First-principles data

Al₆NAs₅ [R3, no. 146] by PBEsol+D3(BJ) → calculated bandgap energy 0.40 eV
Sr3GeO5 [P-43m] by DFT (r2SCAN) (remark: doubtful) → hole effective mass mh* harmonically averaged over directions 1.518 m₀
SrIr3Ga2 [P6/mmm] by PET-OMAD-S (machine-learned potential) → lowest zone-center optical phonon frequency (negative if imaginary) 31.32 1/cm
Pt₅Pd₃Fe [Imm2, no. 44], NM calculation by optB86b-vdW (remark: doubtful: it includes the strain energy of another functional's geometry) → E − EFM (reference started ferromagnetic) 1311 meV per Fe atom
GaAlAu₂O₄ [R3̄m, no. 166] by DFT (r2SCAN) → hole effective mass mh* harmonically averaged over directions 0.406 m₀, Voigt–Reuss–Hill shear modulus 67.95 GPa, polycrystalline Young's modulus (Hill) 181.8 GPa, stiffness matrix element C11 294.6 GPa, stiffness matrix element C12 105.4 GPa
Ag₂CaS₂ [P3̄m1, no. 164], P = 20 GPa by DFT (r2SCAN) → me* 0.24 m₀
CrCu3 [I4/mmm], on the lattice of CrAl3 by DFT (r2SCAN) → net magnetic moment μ 0.00 μB/atom
Cu₁₅Co [P6̄m2, no. 187] by hybrid DFT (HSE06) → calculated bandgap energy 0.00 eV
SrCF [C2/m, no. 12] by hybrid DFT (HSE06) → average volume per atom 17.9 Å^3/atom
CsK2Cu3C6 [C2/m] by DFT (r2SCAN) → average volume per atom 24.6 Å^3/atom
BiInK₂Br₆ [R3, no. 146] by optB86b-vdW (remark: doubtful: it includes the strain energy of another functional's geometry) → heat of formation -1.39 eV per atom
SnCo₂Fe₅ [I4/mmm, no. 139] by MACE-MPA-0 (machine-learned potential) (remark: doubtful: it relaxed to a cell whose proportions differ from the given one's by over 8%) → bulk modulus 147 GPa